Simulation summary

F-43m ZnSe(110) on Fm-3m K2Se(110); r2SCAN+rVV10 with HSE06 band edges; valence-band edge of the film above that of the substrate 0.768 eV; conduction-band edge of the film above that of the substrate 0.149 eV
Rb$_2$O (111)/SnS$_2$ (0001) heterojunction; r2SCAN+rVV10 with HSE06 band edges; valence-band edge of the film above that of the substrate 1.27 eV; conduction-band edge of the film above that of the substrate 1.74 eV
NaAlF$_4$ (010)/Sb$_2$Te$_2$Se (0001) heterojunction; r2SCAN+rVV10 with HSE06 band edges; valence-band edge of the film above that of the substrate -5.12 eV; conduction-band edge of the film above that of the substrate 3.97 eV
La$_2$GeI$_2$ (0001)/Si (111) heterojunction; r2SCAN+rVV10 with HSE06 band edges; valence-band edge of the film above that of the substrate 0.109 eV; conduction-band edge of the film above that of the substrate -0.371 eV
GaSb (100)/YNiSb (100) heterojunction, fit 3; r2SCAN+rVV10 with HSE06 band edges; valence-band edge of the film above that of the substrate 0.206 eV; conduction-band edge of the film above that of the substrate 0.419 eV
Ag$_2$BaSnS$_4$ (001)/CdTe (110) heterojunction; r2SCAN+rVV10 with HSE06 band edges; valence-band edge of the film above that of the substrate 0.186 eV; conduction-band edge of the film above that of the substrate 0.215 eV
Pnnm FeAs2(010) on P63mc CdS(10-10); r2SCAN+rVV10 with HSE06 band edges; valence-band edge of the film above that of the substrate 0.979 eV; conduction-band edge of the film above that of the substrate 0.111 eV
TiO$_2$ (100) (P4$_2$/mnm)/Ag$_2$O (100) heterojunction; r2SCAN+rVV10 with HSE06 band edges; valence-band edge of the film above that of the substrate -1.22 eV; conduction-band edge of the film above that of the substrate 1.13 eV
BaSiN$_2$ (010)/Gd$_2$O$_3$ (110) heterojunction; r2SCAN+rVV10 with HSE06 band edges (remark: 4f levels left out); valence-band edge of the film above that of the substrate 2.62 eV; conduction-band edge of the film above that of the substrate 1.36 eV
ilmenite-type CaSnO$_3$ (10-14)/ZnSiAs$_2$ (110) heterojunction, fit 2; r2SCAN+rVV10 with HSE06 band edges; valence-band edge of the film above that of the substrate -3.13 eV; conduction-band edge of the film above that of the substrate -0.0161 eV
InGaSb$_2$ (100) [zincblende (110)]/CuGaSe$_2$ (110) heterojunction; r2SCAN+rVV10 with HSE06 band edges; valence-band edge of the film above that of the substrate 0.794 eV; conduction-band edge of the film above that of the substrate -0.457 eV
P63mc GaN(11-20) on R-3c Al6Ge5(10-11); r2SCAN+rVV10 with HSE06 band edges; valence-band edge of the film above that of the substrate -1.86 eV; conduction-band edge of the film above that of the substrate 0.536 eV
P3121 GeO2(01-11) on Ia-3 Lu2O3(100), fit 2; r2SCAN+rVV10 with HSE06 band edges; valence-band edge of the film above that of the substrate -2.50 eV; conduction-band edge of the film above that of the substrate -2.78 eV
CuAlTe$_2$ (110)/TiO$_2$ (101) (P4$_2$/mnm) heterojunction; r2SCAN+rVV10 with HSE06 band edges; valence-band edge of the film above that of the substrate 2.46 eV; conduction-band edge of the film above that of the substrate 1.20 eV
SnSe$_2$ (0001)/Ge (100) heterojunction, fit 2; r2SCAN+rVV10 with HSE06 band edges; valence-band edge of the film above that of the substrate -0.980 eV; conduction-band edge of the film above that of the substrate -0.383 eV
PrOCl (001)/tetragonal BaTiO$_3$ (100) heterojunction; r2SCAN+rVV10 with HSE06 band edges (remark: 4f levels left out); valence-band edge of the film above that of the substrate -1.38 eV; conduction-band edge of the film above that of the substrate 1.22 eV
Pnma Sr2Ge(100) on R-3c InBO3(10-11); r2SCAN+rVV10 with HSE06 band edges; valence-band edge of the film above that of the substrate 4.03 eV; conduction-band edge of the film above that of the substrate 0.0537 eV
InSe (0001) (P6$_3$/mmc)/hexagonal MoTe$_2$ (0001) heterojunction, fit 2; r2SCAN+rVV10 with HSE06 band edges; valence-band edge of the film above that of the substrate -0.471 eV; conduction-band edge of the film above that of the substrate -0.558 eV
BaS (100)/KCl (100) heterojunction; r2SCAN+rVV10 with HSE06 band edges; valence-band edge of the film above that of the substrate 2.41 eV; conduction-band edge of the film above that of the substrate -1.11 eV
Rb$_2$PtC$_2$ (10-10)/ZnO (11-20) heterojunction; r2SCAN+rVV10 with HSE06 band edges; valence-band edge of the film above that of the substrate 2.03 eV; conduction-band edge of the film above that of the substrate 1.00 eV
Cs$_2$PtC$_2$ (10-10)/ZnO (11-20) heterojunction; r2SCAN+rVV10 with HSE06 band edges; valence-band edge of the film above that of the substrate 2.85 eV; conduction-band edge of the film above that of the substrate 1.84 eV
NaCl (100)/NaHoS$_2$ (10-14) heterojunction; r2SCAN+rVV10 with HSE06 band edges (remark: 4f levels left out); valence-band edge of the film above that of the substrate -2.58 eV; conduction-band edge of the film above that of the substrate 0.997 eV
cubic GaN (110)/Sb$_2$Te$_3$ (0001) heterojunction; r2SCAN+rVV10 with HSE06 band edges; valence-band edge of the film above that of the substrate -1.38 eV; conduction-band edge of the film above that of the substrate 1.41 eV
CuBr (110)/TiCoSb (110) heterojunction; r2SCAN+rVV10 with HSE06 band edges; valence-band edge of the film above that of the substrate -0.867 eV; conduction-band edge of the film above that of the substrate -0.0802 eV
RbLaO$_2$ (10-14)/LaOF (100) heterojunction, fit 2; r2SCAN+rVV10 with HSE06 band edges; valence-band edge of the film above that of the substrate 0.307 eV; conduction-band edge of the film above that of the substrate -1.34 eV
Cu2ZnGeS4(110)/Ca2Ge(011) junction; r2SCAN+rVV10 with HSE06 band edges; valence-band edge of the film above that of the substrate -1.05 eV; conduction-band edge of the film above that of the substrate -0.0876 eV
Fm-3m CaSe(100) on Fd-3m ZnFe2O4(100); r2SCAN+rVV10 with HSE06 band edges; valence-band edge of the film above that of the substrate 0.963 eV; conduction-band edge of the film above that of the substrate 0.922 eV
Zn$_3$P$_2$ (101)/InP (111)B heterojunction, fit 3; r2SCAN+rVV10 with HSE06 band edges; valence-band edge of the film above that of the substrate 0.319 eV; conduction-band edge of the film above that of the substrate 0.108 eV
Pbam Ca2SnO4(010) on I4/mmm Ba2ZnN2(110); r2SCAN+rVV10 with HSE06 band edges; valence-band edge of the film above that of the substrate -2.39 eV; conduction-band edge of the film above that of the substrate 0.900 eV
P63/mmc K3P(10-10) on Cmcm Ta3N5(110); r2SCAN+rVV10 with HSE06 band edges; valence-band edge of the film above that of the substrate 1.45 eV; conduction-band edge of the film above that of the substrate 0.0911 eV
Sr$_3$Sn$_2$O$_7$ (001)/CuInSe$_2$ (103) heterojunction; r2SCAN+rVV10 with HSE06 band edges; valence-band edge of the film above that of the substrate -2.36 eV; conduction-band edge of the film above that of the substrate 1.03 eV
ZnO (0001)A/BAs (111)B heterojunction; r2SCAN+rVV10 with HSE06 band edges; valence-band edge of the film above that of the substrate -2.20 eV; conduction-band edge of the film above that of the substrate -1.44 eV